We ran HISS on a C dangling bond (backed by three C, a C on a Si site of the top layer) with added CH3 near the interface of SiO2 on the polar faces of 4H-SiC (model 4) (1.1 Å into the 4H-SiC from interface 1, the Si face, (0001), of 4H-SiC against SiO2) (remark: one site in one model; the site was built around H, so may be tight; a lower structure may be missing; its depth differs with its charge; not checked against measurements) and found that its binding energy (positive if bound) relative to a free CH3 radical (charge 0 before and after) is 2.80 eV, its binding energy (positive if bound) relative to a free CH3 radical (Fermi level at the VBM of 4H-SiC) is 1.13 eV, its binding energy (positive if bound) relative to a free CH3 radical (Fermi level at mid-gap of 4H-SiC) is 2.80 eV and its binding energy (positive if bound) relative to a free CH3 radical (Fermi level at the CBM of 4H-SiC) is 2.80 eV.